Computed values

* double perovskite Sr2AlTaO6 [Fm-3m]: r2SCAN0, of the electrons alone, at long wavelengths optical anisotropy Δn 0.000, index of refraction (n) 1.921